{"formula": "tetragonal C₂HgN₂", "sg": "I4̄2d", "case": "+4.5% shear strain between [110] and [001]", "xc": "GLLB-SC", "computed band gap [eV]": 7.43}
{"formula": "monoclinic NbOBrI₂", "sg": "C2/m", "case": "at 4 GPa", "xc": "vdW-DF-cx", "computed band gap [eV]": 0.71}
{"formula": "cubic HfCrRuAl", "sg": "F4̄3m", "case": "+0.8% biaxial strain in the (111) plane", "xc": "PBEsol+DMFT", "computed band gap [eV]": 0.33}
{"formula": "monoclinic Co₂Ag₂Ir₃", "sg": "Cm", "case": "-1.6% biaxial strain in the (001) plane", "xc": "r²SCAN", "computed band gap [eV]": 0.00}
{"formula": "cubic KNiCl₃", "sg": "Pm3̄m", "xc": "PBEsol+SOC", "remark": "not the ground state; doubtful", "computed band gap [eV]": 0.00}
{"formula": "moganite (SiO₂)", "experiment": "SiO2 (phase not stated): band gap = 9.0 eV (indirect)", "xc": "MGGAC", "computed band gap [eV]": 7.11}
{"formula": "wadsleyite (Mg2SiO4)", "sg": "Imma", "case": "at 5 GPa", "experiment": "Mg2SiO4 (forsterite, Pnma) at ambient pressure: band gap = 8.4 eV (single crystal)", "xc": "r2SCANh", "computed band gap [eV]": 6.68}
{"formula": "tetragonal SnCl₂F", "sg": "I4/mmm", "case": "at 4 GPa", "xc": "HSE06", "computed band gap [eV]": 1.68}
{"formula": "tetragonal LaIr₂Zn₂", "sg": "I4/mmm", "case": "+5.4% shear strain between [100] and [001]", "xc": "HISS", "computed band gap [eV]": 0.00}
{"formula": "orthorhombic LiAgCu₄Ga₂S₈", "sg": "Amm2", "case": "at 15 GPa", "xc": "optPBE-vdW", "computed band gap [eV]": 0.00}
{"formula": "Fe3CoN4", "sg": "P-43m", "xc": "PBEsol", "computed band gap [eV]": 0.00}
{"formula": "NaAlSiSe4", "sg": "I-4", "case": "on the lattice of AgAlSiSe4", "xc": "v2-sregTM", "computed band gap [eV]": 2.86}